DFT results

## AuPd₆Mg₅ [Immm]
r2SCAN meta-GGA results
remark: metallic, and in good metals electrons carry most of the heat
B/G: 2.46
longitudinal sound velocity v_L: 4.60 km s⁻¹
transverse acoustic velocity: 2.36 km s⁻¹
average sound velocity: 2.65 km s⁻¹
Debye temperature: 315 K
κ_min: 0.83 W/(m·K)

## Nb₂SnBaO₈ [C2/m]
r2SCAN meta-GGA results
B/G: 1.70
longitudinal sound velocity v_L: 4.07 km s⁻¹
transverse acoustic velocity: 2.34 km s⁻¹
average sound velocity: 2.60 km s⁻¹
Debye temperature: 299 K
κ_min: 0.73 W/(m·K)

## NiY₃Te [C2/m]
r2SCAN+rVV10 results
remark: metallic, and in good metals electrons carry most of the heat
B/G: 1.91
longitudinal sound velocity v_L: 4.17 km s⁻¹
transverse acoustic velocity: 2.32 km s⁻¹
average sound velocity: 2.58 km s⁻¹
Debye temperature: 260 K
κ_min: 0.56 W/(m·K)

## Bi₂O₃ [Pbcn]
r2SCAN meta-GGA results
B/G: 1.36
longitudinal sound velocity v_L: 2.67 km s⁻¹
transverse acoustic velocity: 1.63 km s⁻¹
average sound velocity: 1.80 km s⁻¹
Debye temperature: 205 K
κ_min: 0.49 W/(m·K)
experimental value: Bi2O3 (α, P21/c): Debye temperature = 316 K

## Zn₁₃Cu [C2/m]
r2SCAN meta-GGA results
remark: metallic, and in good metals electrons carry most of the heat
B/G: 4.53
longitudinal sound velocity v_L: 3.99 km s⁻¹
transverse acoustic velocity: 1.65 km s⁻¹
average sound velocity: 1.86 km s⁻¹
Debye temperature: 230 K
κ_min: 0.69 W/(m·K)

## Pt₃Y₂Ca₂ [R3̄m]
r2SCAN meta-GGA results
remark: metallic, and in good metals electrons carry most of the heat
B/G: 2.27
longitudinal sound velocity v_L: 3.67 km s⁻¹
transverse acoustic velocity: 1.93 km s⁻¹
average sound velocity: 2.16 km s⁻¹
Debye temperature: 224 K
κ_min: 0.51 W/(m·K)

## SnCaAs [P4/nmm]
r2SCAN+rVV10 results
remark: metallic, and in good metals electrons carry most of the heat
B/G: 1.70
longitudinal sound velocity v_L: 4.24 km s⁻¹
transverse acoustic velocity: 2.44 km s⁻¹
average sound velocity: 2.71 km s⁻¹
Debye temperature: 270 K
κ_min: 0.57 W/(m·K)

## Zr3Pt2AuAl3 [P-62m]
r2SCAN meta-GGA results
remark: metallic, and in good metals electrons carry most of the heat
B/G: 2.37
longitudinal sound velocity v_L: 5.05 km s⁻¹
transverse acoustic velocity: 2.63 km s⁻¹
average sound velocity: 2.94 km s⁻¹
Debye temperature: 334 K
κ_min: 0.83 W/(m·K)

## Mo₂W₃V₃ [Immm]
r2SCAN meta-GGA results
remark: metallic, and in good metals electrons carry most of the heat
B/G: 2.78
longitudinal sound velocity v_L: 5.56 km s⁻¹
transverse acoustic velocity: 2.74 km s⁻¹
average sound velocity: 3.08 km s⁻¹
Debye temperature: 374 K
κ_min: 1.0 W/(m·K)

## Rh₂VHf₃ [P4/mmm]
r2SCAN meta-GGA results
remark: metallic, and in good metals electrons carry most of the heat
B/G: 2.80
longitudinal sound velocity v_L: 4.34 km s⁻¹
transverse acoustic velocity: 2.14 km s⁻¹
average sound velocity: 2.40 km s⁻¹
Debye temperature: 275 K
κ_min: 0.71 W/(m·K)

## Ni₅FeV₄ [P4/mmm]
r2SCAN meta-GGA results
remark: metallic, and in good metals electrons carry most of the heat
B/G: 2.36
longitudinal sound velocity v_L: 6.52 km s⁻¹
transverse acoustic velocity: 3.39 km s⁻¹
average sound velocity: 3.79 km s⁻¹
Debye temperature: 500 K
κ_min: 1.5 W/(m·K)

## Ir₂Rh₃Ca₂B₄ [Fmmm]
r2SCAN meta-GGA results
remark: metallic, and in good metals electrons carry most of the heat
B/G: 1.91
longitudinal sound velocity v_L: 5.88 km s⁻¹
transverse acoustic velocity: 3.26 km s⁻¹
average sound velocity: 3.64 km s⁻¹
Debye temperature: 452 K
κ_min: 1.2 W/(m·K)

## V₂Ba₂O₇ [P1̄]
r2SCAN meta-GGA results
B/G: 2.48
longitudinal sound velocity v_L: 4.57 km s⁻¹
transverse acoustic velocity: 2.34 km s⁻¹
average sound velocity: 2.62 km s⁻¹
Debye temperature: 309 K
κ_min: 0.81 W/(m·K)

## Zn₄Rh₅Ni [P4/mmm]
r2SCAN meta-GGA results
remark: metallic, and in good metals electrons carry most of the heat
B/G: 2.47
longitudinal sound velocity v_L: 5.41 km s⁻¹
transverse acoustic velocity: 2.78 km s⁻¹
average sound velocity: 3.11 km s⁻¹
Debye temperature: 392 K
κ_min: 1.1 W/(m·K)

## GaMg₂Ca₈ [C2/m]
r2SCAN meta-GGA results
remark: metallic, and in good metals electrons carry most of the heat
B/G: 2.13
longitudinal sound velocity v_L: 4.42 km s⁻¹
transverse acoustic velocity: 2.37 km s⁻¹
average sound velocity: 2.65 km s⁻¹
Debye temperature: 241 K
κ_min: 0.47 W/(m·K)

## Y2HfS5 [Pnma]
r2SCAN meta-GGA results
B/G: 1.85
longitudinal sound velocity v_L: 5.47 km s⁻¹
transverse acoustic velocity: 3.07 km s⁻¹
average sound velocity: 3.41 km s⁻¹
Debye temperature: 373 K
κ_min: 0.87 W/(m·K)

## ScTiSbO6 [P-31c]
r2SCAN meta-GGA results
B/G: 1.99
longitudinal sound velocity v_L: 7.73 km s⁻¹
transverse acoustic velocity: 4.24 km s⁻¹
average sound velocity: 4.73 km s⁻¹
Debye temperature: 625 K
κ_min: 1.8 W/(m·K)

## In₂ScY₆ [C2/m]
r2SCAN meta-GGA results
remark: metallic, and in good metals electrons carry most of the heat
B/G: 1.78
longitudinal sound velocity v_L: 4.17 km s⁻¹
transverse acoustic velocity: 2.36 km s⁻¹
average sound velocity: 2.63 km s⁻¹
Debye temperature: 253 K
κ_min: 0.52 W/(m·K)

## CsMgPO4 [P21/c]
r2SCAN meta-GGA results
B/G: 2.40
longitudinal sound velocity v_L: 4.26 km s⁻¹
transverse acoustic velocity: 2.20 km s⁻¹
average sound velocity: 2.47 km s⁻¹
Debye temperature: 285 K
κ_min: 0.73 W/(m·K)

## CaYSeS [R3m]
r2SCAN meta-GGA results
remark: metallic, and in good metals electrons carry most of the heat
B/G: 1.53
longitudinal sound velocity v_L: 5.63 km s⁻¹
transverse acoustic velocity: 3.33 km s⁻¹
average sound velocity: 3.69 km s⁻¹
Debye temperature: 384 K
κ_min: 0.84 W/(m·K)

## Ni₂Sc₃Y [Pmc2₁]
r2SCAN meta-GGA results
remark: metallic, and in good metals electrons carry most of the heat
B/G: 2.73
longitudinal sound velocity v_L: 4.89 km s⁻¹
transverse acoustic velocity: 2.42 km s⁻¹
average sound velocity: 2.72 km s⁻¹
Debye temperature: 296 K
κ_min: 0.72 W/(m·K)

## CuBiSrS₃ [Pnma]
r2SCAN meta-GGA results
B/G: 1.80
longitudinal sound velocity v_L: 4.01 km s⁻¹
transverse acoustic velocity: 2.26 km s⁻¹
average sound velocity: 2.52 km s⁻¹
Debye temperature: 266 K
κ_min: 0.60 W/(m·K)

## C₆H₉F₆NdO₉ [P1̄]
r2SCAN+rVV10 results
B/G: 2.31
longitudinal sound velocity v_L: 3.73 km s⁻¹
transverse acoustic velocity: 1.95 km s⁻¹
average sound velocity: 2.19 km s⁻¹
Debye temperature: 300 K
κ_min: 0.90 W/(m·K)

## Tl₂Cu(SeO₄)₂·6H₂O [P2₁/c]
r2SCAN meta-GGA results
B/G: 2.87
longitudinal sound velocity v_L: 3.04 km s⁻¹
transverse acoustic velocity: 1.48 km s⁻¹
average sound velocity: 1.67 km s⁻¹
Debye temperature: 220 K
κ_min: 0.66 W/(m·K)